amorphous mixed oxide of indium, gallium and zinc in the atomic proportions 1:3:2, Ga atom (bonded to 4 O; 2.11 Å from the defect) at an O vacancy holding one H (charge +1; as H on metal; the missing O was bonded to 2 Ga and 1 Zn; nearest metals Ga at 1.7 Å, Zn at 1.9 Å, Ga at 2.1 Å, Ga at 2.9 Å and In at 3.5 Å)
functional: HSE06 on r2SCAN geometries
remark: such values missed their lab check; a learned potential made the glass
quadrupole coupling C_Q of ⁷¹Ga: 25.3 MHz

a-InGaZnO₄ (cooling rate 3 K/ps), Ga atom (bonded to 4 O; 2.81 Å from the defect) at interstitial H (charge -1; as a hydroxyl; nearest metals In at 2.5 Å, Zn at 2.6 Å, In at 2.6 Å, Ga at 2.8 Å and Zn at 2.8 Å)
functional: r²SCAN
remark: such values missed their lab check; a learned potential made the glass; it may ionize in a larger cell; metals trap two of the electrons, and in HSE06 such forms are almost never as stable as charge +1
quadrupole coupling C_Q of ⁷¹Ga: 22.4 MHz
field-gradient asymmetry η: 0.42

amorphous In-Ga oxide (In:Ga = 1:1), Ga atom (bonded to 4 O; 3.54 Å from the defect) at an O vacancy (charge +2; the missing O was bonded to 2 In and 1 Ga; nearest metals Ga at 2.5 Å, In at 2.5 Å, In at 2.6 Å, Ga at 2.7 Å and In at 3.4 Å)
functional: HSE06 on r2SCAN geometries
remark: such values missed their lab check; a learned potential made the glass
quadrupole coupling C_Q of ⁷¹Ga: 21.1 MHz

amorphous Ga2O3, Ga atom (bonded to 4 O at 1.85 to 1.91 Å), defect-free, quenched sample 3
functional: LAK on r2SCAN geometries
remark: such values missed their lab check; a learned potential made the glass
quadrupole coupling C_Q of ⁷¹Ga: 32.8 MHz

amorphous mixed oxide of indium, gallium and zinc in the atomic proportions 1:4:1, Ga atom (bonded to 5 O; to 6 O without the defect; 3.82 Å from the defect) at an O vacancy holding one H (charge -1; as H on metal; the missing O was bonded to 3 Ga; nearest metals Ga at 1.8 Å, Ga at 2.0 Å, Ga at 2.3 Å, In at 2.8 Å and Ga at 2.9 Å)
functional: LAK on r2SCAN geometries
remark: such values missed their lab check; a learned potential made the glass; metals trap two of the electrons, and in HSE06 such forms are almost never as stable as charge +1; includes a lasting rearrangement of the glass
quadrupole coupling C_Q of ⁷¹Ga: 10.0 MHz

amorphous Ga-Zn-O with Ga:Zn = 2:1, Ga atom (bonded to 4 O; 2.89 Å from the defect) at interstitial H (charge -1; as H on metal; nearest metals Ga at 1.6 Å, Zn at 1.8 Å, Ga at 2.9 Å, Ga at 3.2 Å and Zn at 3.2 Å)
functional: r²SCAN
remark: such values missed their lab check; a learned potential made the glass; usually not the lowest form at this charge; includes a lasting rearrangement of the glass
quadrupole coupling C_Q of ⁷¹Ga: -26.9 MHz
field-gradient asymmetry η: 0.14

amorphous In-Ga-Zn oxide (In:Ga:Zn = 2:1:2), Ga atom (bonded to 5 O; 2.52 Å from the defect) at interstitial H (charge +1; as a hydroxyl; nearest metals Zn at 2.4 Å, In at 2.5 Å, Ga at 2.5 Å, Ga at 2.5 Å and Zn at 2.6 Å)
functional: LAK on r2SCAN geometries
remark: such values missed their lab check; a learned potential made the glass
quadrupole coupling C_Q of ⁷¹Ga: 11.7 MHz

amorphous mixed oxide of indium, gallium and zinc in the atomic proportions 2:1:1, Ga atom (neighbours O at 1.83, 1.87, 1.88 and 1.92 Å; nearest metal Ga at 2.73 Å; 2.25 Å from the defect) at an O vacancy (charge +2; the missing O was bonded to 2 Ga and 1 Zn; nearest metals Zn at 2.0 Å, Ga at 2.2 Å, Ga at 2.3 Å, Ga at 2.5 Å and Ga at 3.3 Å)
functional: LAK on r2SCAN geometries
remark: such values missed their lab check; a learned potential made the glass
quadrupole coupling C_Q of ⁷¹Ga: 39.7 MHz
field-gradient asymmetry η: 0.27

amorphous Ga-Zn-O with Ga:Zn = 5:1, Ga atom (bonded to 5 O; 3.12 Å from the defect) at an O vacancy holding one H (charge +1; as H on metal; the missing O was bonded to 3 Ga; nearest metals Ga at 1.8 Å, Ga at 2.0 Å, Ga at 2.0 Å, Zn at 3.2 Å and Ga at 3.4 Å)
functional: LAK on r2SCAN geometries
remark: such values missed their lab check; a learned potential made the glass; includes a lasting rearrangement of the glass
quadrupole coupling C_Q of ⁷¹Ga: 7.5 MHz

amorphous In-Ga-O with In:Ga = 1:5, Ga atom (bonded to 4 O and 1 H; to 5 O without the defect; 2.09 Å from the defect) at an O vacancy holding one H (charge +1; as H on metal; the missing O was bonded to 3 Ga; nearest metals Ga at 1.8 Å, Ga at 2.2 Å, Ga at 2.3 Å, Ga at 2.8 Å and Ga at 3.4 Å)
functional: HSE06 on r2SCAN geometries
remark: such values missed their lab check; a learned potential made the glass
quadrupole coupling C_Q of ⁷¹Ga: -23.5 MHz

amorphous In-Ga oxide (In:Ga = 2:1), Ga atom (bonded to 4 O at 1.83 to 1.94 Å), defect-free, quenched sample 1
functional: r2SCAN with semicore states
remark: such values missed their lab check; a learned potential made the glass
quadrupole coupling C_Q of ⁷¹Ga: 21.0 MHz

amorphous mixed oxide of indium, gallium and zinc in the atomic proportions 1:3:6, Ga atom (bonded to 4 O at 1.81 to 1.95 Å), defect-free, melt-quenched sample 4
functional: r²SCAN
remark: such values missed their lab check; a learned potential made the glass
quadrupole coupling C_Q of ⁷¹Ga: 24.6 MHz
field-gradient asymmetry η: 0.28

amorphous In-Ga-O with In:Ga = 3:1, Ga atom (neighbours O at 1.82, 1.83 and 1.85 Å; H at 1.63 Å; nearest metal Ga at 3.23 Å; 1.63 Å from the defect) at an O vacancy holding one H (charge +1; as H on metal; the missing O was bonded to 3 In and 1 Ga; nearest metals Ga at 1.7 Å, In at 2.2 Å, In at 2.5 Å, Ga at 3.3 Å and In at 3.4 Å)
functional: HSE06 on r2SCAN geometries
remark: such values missed their lab check; a learned potential made the glass
quadrupole coupling C_Q of ⁷¹Ga: -8.2 MHz
field-gradient asymmetry η: 0.48

amorphous mixed oxide of indium, gallium and zinc in the atomic proportions 1:1:2, Ga atom (bonded to 4 O; 3.86 Å from the defect) at interstitial H (charge -1; as H on metal; nearest metals In at 1.8 Å, In at 1.9 Å, Zn at 2.2 Å, Zn at 2.9 Å and Zn at 3.2 Å)
functional: r²SCAN
remark: such values missed their lab check; a learned potential made the glass; usually not the lowest form at this charge; includes a lasting rearrangement of the glass
quadrupole coupling C_Q of ⁷¹Ga: -14.8 MHz
field-gradient asymmetry η: 0.26

amorphous mixed oxide of indium, gallium and zinc in the atomic proportions 1:2:1, Ga atom (bonded to 4 O; 2.47 Å from the defect) at interstitial H (charge -1; as a hydroxyl; nearest metals Zn at 2.3 Å, Zn at 2.4 Å, Ga at 2.5 Å, In at 2.7 Å and In at 3.0 Å)
functional: r²SCAN
remark: such values missed their lab check; a learned potential made the glass; metals trap two of the electrons, and in HSE06 such forms are almost never as stable as charge +1
quadrupole coupling C_Q of ⁷¹Ga: -13.8 MHz
field-gradient asymmetry η: 0.64

amorphous In-Ga-O with In:Ga = 1:2, Ga atom (bonded to 4 O; 2.98 Å from the defect) at an O vacancy holding one H (charge +1; as H on metal; the missing O was bonded to 2 In and 1 Ga; nearest metals Ga at 1.9 Å, In at 2.2 Å, In at 2.4 Å, Ga at 3.0 Å and Ga at 3.4 Å)
functional: r²SCAN
remark: such values missed their lab check; a learned potential made the glass; the sign means little, as η is near 1
quadrupole coupling C_Q of ⁷¹Ga: -13.6 MHz
field-gradient asymmetry η: 0.95